Computed values

optB88-vdW//r2SCAN+rVV10 gives the reaction Ru(EtCp)2 → C14H17Ru* + H* (by C-H scission; Ru(EtCp)2 = bis(ethylcyclopentadienyl)ruthenium) at a full inhibitor layer of 1-hexyne (bound by BuCCH → C6H9* + ½ H2; 6.3 per nm²) on Ru (0001), bare (1.57 nm² cell) (remark: not checked against measurements; a surface atom is drawn up, over an unknown barrier; from a constrained structure, not a true saddle) a transition-state energy relative to the separated reactants of 4.65 eV, an activation barrier relative to the adsorbed state of 5.44 eV and an increase in TS energy caused by the inhibitor, relative to the uninhibited surface, each at its best site of 6.33 eV.